{"formula": "amorphous Si₃N₄ network", "case": "reaction Si-N + NH3 → Si-NH2 + H-N of one molecule with one Si-N bond, one 1.65 Å bond screened for low saddle-point and product energies, nearest neighbours 4 N for the attacked Si and 3 Si for the leaving N, whose remaining bonds lie 118° and 132° from this one", "xc": "transition-state theory on r2SCAN+rVV10", "remark": "not checked against measurements; a learned potential made the glass; may be several orders of magnitude too high; the attacked bond doesn't fully break; no tunnelling or back reaction", "common logarithm of the rate constant in s⁻¹ at T = 25 °C, given a molecule neighboring the bond": -7.5, "lg r at 25 °C (reaction frequency r per bond in s⁻¹, gas uptake equilibrated at 1 bar)": -7.5}
{"formula": "clean (100) surface of silicon with p(2×2) ordering of buckled dimers", "case": "N atom (in C2H6N; bonded to 2 C, and to Si of the surface) of the adsorbed product of the step HfCp(NMe2)3 → Hf(C5H5)(NMe2)2* + NMe2*, 0.85 nm⁻² coverage", "xc": "HSE06 ΔSCF on r2SCAN+rVV10 geometries", "remark": "not checked against measurements; the product may have lower forms", "N 1s BE shift with respect to N attached to 2 C and one Hf in the free CpHf(NMe2)3 molecule [eV]": 0.14}
{"formula": "amorphous form of InGaZnO₄", "case": "O atom (bonded to 1 In, 2 Ga and 1 Zn; 3.41 Å from the defect) at interstitial H (charge -1; as a hydroxyl; nearest metals Zn at 2.5 Å, Zn at 2.6 Å, In at 2.6 Å, In at 2.8 Å and Ga at 2.9 Å)", "xc": "LAK on r2SCAN geometries", "remark": "such values missed their lab check; a learned potential made the glass; metals trap two of the electrons, and in HSE06 such forms are almost never as stable as charge +1; includes a lasting rearrangement of the glass", "electric quadrupole coupling constant C_Q of the O-17 nucleus [MHz]": 2.20}
{"formula": "gaseous tris(methylcyclopentadienyl)scandium (Sc(MeCp)3)", "case": "C atom (bonded to H, 2 C and Sc; C-C 1.41 Å, C-Sc 2.67 Å; one of 6 alike), isolated molecular species", "xc": "PBEsol ΔSCF on r2SCAN+rVV10 geometries", "remark": "its lab check passed, but lacked some of these elements", "EB(C 1s) (E_vac = 0, calibrated to one experimental line) [eV]": 289.31, "C 1s XPS peak shift in binding energy, referenced to C with 4 bonded H neighbours in CH₄ vapour [eV]": -1.53}
{"formula": "amorphous In-Ga-Zn oxide (In:Ga:Zn = 10:1:1)", "case": "O atom (bonded to 2 In and 1 Ga; 3.09 Å from the defect) at interstitial H (charge +1; as a hydroxyl; nearest metals In at 2.5 Å, In at 2.6 Å, In at 2.7 Å, In at 2.9 Å and In at 3.1 Å)", "xc": "DFT-r2SCAN", "remark": "such values missed their lab check; a learned potential made the glass; includes a lasting rearrangement of the glass", "electric quadrupole coupling constant C_Q of the O-17 nucleus [MHz]": 3.02, "quadrupole asymmetry parameter η": 0.16}
{"formula": "an isolated pair of neutral Li and Xe atoms", "case": "lowest electronic state found, head-on collision, by centre-of-mass energy", "xc": "scalar-relativistic PBE0", "remark": "not checked against measurements", "distance of closest approach at 1000 eV [Å]": 0.3426, "distance of closest approach at 3000 eV [Å]": 0.2079}
{"formula": "a-Al₂O₃ with an OH site density of 7.2 sites/nm²", "case": "reaction Mo(CO)6 → Mo(CO)5* + CO at a full inhibitor layer of bis(dimethylamino)dimethylsilane (bound by SiMe2(NMe2)2 + H* → SiC4H12N* + C2H7N; 1.8 per nm²), slab cell with a surface area of 1.11 nm²", "xc": "r2SCAN+rVV10", "remark": "not checked against measurements; one patch of a glass that a learned potential made; the slab has a lower form", "ΔETS (vs. separated reactants) [eV]": 0.99, "transition-state energy relative to the adsorbed state [eV]": 1.53, "E(adsorbed products) − E(separated reactants) [eV]": 0.37, "overall reaction energy, separated reactants to separated products [eV]": 0.61}
{"formula": "MgNiGe (magnesium nickel germanide)", "sg": "Pnma", "xc": "DFT-HSE06", "remark": "not checked against measurements", "G/A (ballistic) across (111) [×10¹⁵ S/m²]": 0.576, "ballistic conductance per area, mean over all planes [×10¹⁵ S/m²]": 0.527}